DFT results

- cubic AlBiF6 (space group Fm-3m): r2SCAN (remark: without LO-TO splitting) highest optical phonon frequency at Γ 641 cm-1
- rhombohedral BiAgSe2 (space group R-3m): derived from perturbation theory for the dielectric response (r2SCAN) greatest of the three principal refractive indices 4.52, average Bi BEC 5.56 e
- monoclinic MgCdS4C4N4 (space group P21): r2SCAN energy above the convex hull of competing phases 281 meV/atom
- tetragonal Ga2GeI2 (space group I-4m2), temperature: 300, bands: hse06, carriers: holes, doping: 19: derived from HSE06 and from r2SCAN's bands fitted to HSE06's (with spin-orbit coupling) theoretical band gap including spin-orbit coupling 1.50 eV
- orthorhombic Th2RbSe6 (space group Immm): r2SCAN+rVV10, from the optical spectrum ωp,intra 3.20 eV
- rhombohedral YRbS2 (space group R-3m): r2SCAN formation energy per atom -2.2 eV atom⁻¹
- cubic MoH2 (space group Fm-3m): r2SCAN with the coupling to phonons linear specific heat coefficient at the r2SCAN level 5.36 mJ/(mol K²)
- defect chalcopyrite Ga2ZnTe4 (space group I-4): r2SCAN, static, by perturbation theory static powder d_eff 84.36 pm/V, largest static nonlinear optical coefficient d for parallel polarisations 115.25 pm/V
- monoclinic Li3Ge4Br11 (space group C2/m): r2SCAN+D4 total magnetic moment per atom 0.0 Bohr magnetons per atom
- CaZn2P2 (space group P-3m1): r2SCAN, of the electrons alone, at long wavelengths refractive index 3.107, birefringence δ 0.071
- orthorhombic TcMgB4 (space group Pbam): r2SCAN (remark: the magnetic order is undecided) total magnetic moment per atom 0.0 Bohr magnetons per atom
- hexagonal ThPo (space group P63/mmc): r2SCAN+rVV10 formation energy per atom -0.8 eV atom⁻¹
- CaCu4Al (space group Cmmm): BEEF-vdW calculated density 5.46 g/cm^3, density of states at the Fermi level 0.49 per eV per atom
- Ti2TcRu (space group P4/mmm): r2SCAN calculated density 8.38 g/cm^3, energy above the convex hull of competing phases 10 meV/atom, cohesive energy 6.17 eV atom⁻¹, density of states at the Fermi level 0.59 per eV per atom
- rhombohedral SnCaN2 (space group R-3m): r2SCAN clamped-ion permittivity ε∞ computed with the r2SCAN functional 6.68
- Au3Sc2InO6 (space group P63/mcm): r2SCAN+rVV10 with independent particles and HSE06's gap, where absorption reaches 1 per μm (remark: 0.60 eV above the gap) absorption onset (α = 1 μm⁻¹) 3.24 eV